According to HISS + one-dimensional multiphonon theory with HSE06 coupling, a pair made of an O monovacancy and a Sn atom occupying a Hf lattice site in monoclinic HfO<sub>2</sub> (O site, CN = 3 (Hf), d<sub>avg</sub> = 2.08 Å, M = 0 μB (q = +2), 1 μB (q = +1), metastable at q = +1) (remark: one charge is never the lowest (negative U); near or past the s-wave limit, so it only shows fast capture; such values missed their lab check badly, and real capture can be far faster) has an electron capture cross-section σ<sub>n</sub> at 300 K via direct multiphonon emission, defect charge q = +2 before capture of 1.1e-14 cm².

At the HSE06//r2SCAN+rVV10 level, the reaction HCl(g) → HCl(surface, split or whole) on β-Si3N4(0001) with 6.0 NH2 and 6.0 NH per nm², after adsorbing 4.0 HCl per nm² (1.50 nm² cell) (remark: not checked against measurements) shows an average ΔE of reaction over the coverage range from zero to the present coverage of -0.86 eV and an average reaction energy from 2.7 per nm² to this coverage of -0.56 eV.

According to scalar-relativistic Hartree-Fock, an isolated neutral C–Au atom pair (energies in the center-of-mass system, collision at zero impact parameter, lowest state found) (remark: not checked against measurements) has a closest-approach distance at 3000 eV of 0.3009 Å.

According to optB86b-vdW, single-layer BN stacked on polar single-layer CuInP<sub>2</sub>Se<sub>6</sub> (√7×√7 on 1×1 cells, rotated by 19°, the polar layer strained to fit, as the polar layer's dipole switches from away from BN to toward it) (remark: not checked against measurements) has an energy difference per unit area (final minus initial) of -0.96 meV Å⁻², a change in the electrostatic potential step ΔV (vacuum above minus vacuum below) of 0.640 V, a shift in VB offset, BN VB top minus polar-layer VB top of -0.279 eV and a Δ[⟨φ⟩(BN atoms) − ⟨φ⟩(polar-layer atoms)] of 0.328 V.

At the r2SCAN meta-GGA level, an unsaturated bond on a Ge atom bonded to three O atoms, close to the interface of GeO<sub>2</sub> on Ge(001) (3.7 Å into the amorphous GeO2 from interface 2, total charge +1, reaction: Ge-H + H on an anion → bare Ge + H2) (remark: one path at one site in one model; not checked against measurements) shows an energy of the initial state with respect to a lone neutral dangling bond, a free H<sub>2</sub> molecule and a hole at the Ge VBM of -0.82 eV and an E(TS) w.r.t. isolated neutral DB + gas-phase H<sub>2</sub> + hole at E<sub>VBM</sub>(Ge) of 0.55 eV.

At the rev-vdW-DF2 level, Ir(CH3C(O)CC(CH3)O)(acac)2 adsorbed on Ir(111) precovered with 15.5 Si per nm² (1.61 nm² cell, acac: acetylacetonate) (remark: this method missed its lab check on clean surfaces; an adsorbed state may be short-lived; it binds differently on the clean surface) shows an adsorption energy penalty vs. the clean surface (positive = weaker binding) of 0.29 eV.

According to r2SCAN+rVV10, Ti(0001) with adsorbed CHF<sub>3</sub> and no other surface species or termination layer (non-dissociative adsorption, θ = 0.84 nm⁻²) (remark: this method missed its lab check; the slab's magnetism is unchecked; the slab's magnetism is probably much exaggerated) has an E<sub>slab</sub>+ads − E<sub>slab</sub> − E<sub>ads</sub>,free of -0.20 eV.

According to r2SCAN+rVV10, isolated Cl adatom on an unsupported GaS monolayer (remark: not checked against measurements) has a binding energy of the free neutral atom to the sheet (positive if bound) of 1.26 eV.

According to r2SCAN meta-GGA, 1/3[1-100](0001) slip in hexagonal ZnS (P6<sub>3</sub>mc, #186) (glide set) (remark: not checked against measurements) has a γ<sub>us</sub> (normal relaxation only) of 770 mJ/m², a u<sub>max</sub>/u<sub>slip</sub> on the γ-line, with relaxation only perpendicular to the slip plane of 0.5, a peak restoring shear stress from the GSFE curve, normal-only relaxation of 11.68 GPa and a γ-surface energy at the full slip vector, atoms relaxed only perpendicular to the slip plane of -13.5 mJ/m².

According to RPBE-D3//r2SCAN+rVV10, CoCp2 adsorbed on amorphous InGaZnO4 with 6.9 OH per nm² (non-dissociative adsorption, θ = 0.86 nm⁻²) (remark: not checked against measurements; the gap nearly closes, so it's sensitive to the cell and method; one small patch, and a learned potential made the glass; the surface is metastable, as it has a lower form) has an E<sub>slab</sub>+ads − E<sub>slab</sub> − E<sub>ads</sub>,free of -1.13 eV.

According to r2SCAN meta-GGA, an In atom (bonded to 6 O; 2.63 Å from the defect) at interstitial H (charge +1; as a hydroxyl; nearest metals Zn at 2.6 Å, Zn at 2.6 Å, In at 2.6 Å, Zn at 2.8 Å and Zn at 2.8 Å) in a-InGaZnO (In:Ga:Zn = 5:1:6) (remark: such values missed their lab check, which had only other elements; a learned potential made the glass; includes a lasting rearrangement of the glass) has a ¹¹⁵In NMR quadrupolar coupling parameter C_Q of 94 MHz and a η (EFG) of 0.37.

At the transition-state theory on r2SCAN+rVV10 level, the etch step *WO + *F → WOF(g) (the W is an adatom, and takes F from the terrace) on W(110) with 3.5 F per nm² on its terrace (1.13 nm² cell) (remark: not checked against measurements; a higher saddle may lie on the way; the products lie above the transition state; the saddle may be that of another motion) shows a log10(k/s⁻¹) for barrier crossing at 25 °C of 5.1, a log10(k/s⁻¹) for barrier crossing at 250 °C of 8.5 and a log10(k/s⁻¹) for barrier crossing at 600 °C of 10.2.

According to r2SCAN+rVV10, the pristine monoclinic ZrO<sub>2</sub>(-111) slab after swapping 5.3 O atoms per nm² for 2 Cl atoms each (1.33 nm² surface cell) (remark: a rebuilt layer, which a real surface needn't reach) has a Q<sub>Bader</sub> (mean, before modification) of surface Zr that ends up bonded to 1 added Cl of 2.66 e, a mean net atomic charge (Bader) after modification, surface Zr with 1 added Cl neighbours of 2.64 e, a d<sub>bb</sub>(Zr–O), mean over intact back bonds, before modification, surface Zr bonded to 1 added Cl of 2.150 Å and a ⟨d(Zr–O)⟩ of the intact back bonds after modification for surface Zr bonded to 1 of the added Cl atoms of 2.139 Å.

At the HSE06 (relaxed in HSE06) level, the Cl_O defect in a-In-Zn-O (In/Zn = 1/5) (4-fold O site, pre-defect distances 2.00/2.11 Å to Zn and 2.15/2.21 Å to In) (remark: a learned potential made the glass; not checked against measurements; one site in one model) shows a reaction energy E<sub>r</sub> for occupying the vacant O site from ½Cl<sub>2</sub> (charge state going from 0 to +1, electron chemical potential at the CBM, negative if downhill) of -1.97 eV and a reaction energy E<sub>r</sub> for occupying the vacant O site from ½Cl<sub>2</sub> (charge state going from +2 to +1, electron chemical potential at the CBM, negative if downhill) of -1.61 eV.

At the scalar-relativistic r2SCAN level, an isolated neutral Be–Sn atom pair (lowest-energy state found, μ > 0 for Sn(δ+) polarity) shows a permanent dipole moment (PDM) at R = 1.5 Å of -0.41 D, a permanent dipole moment (PDM) at R = 1.6 Å of -0.73 D, a permanent dipole moment (PDM) at R = 1.8 Å of -1.32 D, a permanent dipole moment (PDM) at R = 2 Å of -1.41 D and a permanent dipole moment (PDM) at R = 2.2 Å of -1.18 D.

According to RPBE//rev-vdW-DF2, the step in which adsorbed MoCl<sub>5</sub> and adsorbed B react to give adsorbed MoCl<sub>4</sub> and adsorbed BCl on Mo(110) (remark: a lower path, on which other bonds change too, may exist; only an estimate, as no saddle converged) has an activation barrier with respect to the separately adsorbed reactants of 0.73 eV.